HSE06 ΔSCF on r²SCAN+rVV10 geometries predicts that a C atom (in C2H5Zn; bonded to 3 H and C) of the adsorbed product of the step O-H* + ZnEt2 → O-ZnEt* + C2H6 on (111) facet of Y<sub>2</sub>O<sub>3</sub> in the bixbyite structure, hydroxylated to 3.1 bridging OH per nm² (adsorbate coverage of 0.52 per nm²) (remark: not checked against measurements; the product may have lower forms) has a ΔBE(C 1s) relative to the C bonded to 3 H and C in gaseous diethylzinc of -1.42 eV.